[DFT-r2SCAN] diffusion of O along the boundary of a Σ7 (321)[-111] symmetric tilt bicrystal of fcc Rh (remark: this method missed its lab check): energy penalty for substitutional occupancy by O relative to its most stable state there = 0.17 eV, interstitial O energy relative to the most stable O site there = 0.00 eV
[DFT-r2SCAN] O diffusing along a symmetric Σ5 (310)[001] tilt boundary in BCC molybdenum (remark: this method missed its lab check): energy penalty for substitutional occupancy by O relative to its most stable state there = 1.27 eV, interstitial O energy relative to the most stable O site there = 0.00 eV
[RPBE] O diffusion along the coincidence interface of Rh(111) with Ta-terminated WC-type TaN(0001), matched at 16:13 surface cells, rotated by 13.9°, TaN strained by 1.5% and 1.5% (remark: the same calculation in r2SCAN missed its lab check; an idealized interface): energy penalty for substitutional occupancy by O relative to its most stable state there = 1.26 eV, interstitial O energy relative to the most stable O site there = 0.00 eV